According to DFT-HSE06, zircon-type YPO4 (remark: the highest polar mode's) has a TO phonon frequency at Γ of 1074 cm-1.
At the rev-vdW-DF2 level, zinc-blende BP (F-43m) shows a TO phonon frequency at Γ of 801 cm-1. In the lab, BP (F-43m) shows a zone-centre TO phonon of 800 cm⁻¹ (zincblende, Raman).
According to HSE06+D3, Ruddlesden-Popper Sr2TiO4 (I4/mmm) (remark: the highest polar mode's) has a TO phonon frequency at Γ of 577 cm-1.
At the DFT-PBE level, HoPO4 (I41/amd) (remark: the highest polar mode's) shows a TO phonon frequency at Γ of 1013 cm-1.